Calculated properties

When the (010) surface of Pd2GeSi [Pmc21] (18.8 Å film) is calculated with PBE, the average DOS within approximately ±0.2 eV of the Fermi level is 0.378 states/eV per atom.
We ran PBE+D3(BJ) on TaNbS2Se2 [C2/m] and found that its average DOS within approximately ±0.2 eV of the Fermi level is 0.505 states/eV per atom.
When AlSb [#166] is calculated with rev-vdW-DF2, the average DOS within approximately ±0.2 eV of the Fermi level is 0.456 states/eV per atom and the mean magnitude of the group velocity on the Fermi surface is 10.55 10⁵ m/s.
When the (010) surface of Hf2ZrTi2N5 [Imm2] (8.8 Å film) is calculated with PBEsol, the average DOS within approximately ±0.2 eV of the Fermi level is 0.461 states/eV per atom.